Simulation summary

r2SCAN+rVV10 gives ZnTe(110) (F-43m) on a Tl2O(0001) (R-3m) substrate a work of separation of 0.223 J/m², a shortest distance across of 3.83 Å and an interface dipole of -0.0152 eV.

r2SCAN+rVV10 predicts that NiSb2(101) (Pnnm) on a TeO3(12-32) (R-3c) substrate has a shortest distance across of 1.93 Å and an interface dipole of -1.39 eV.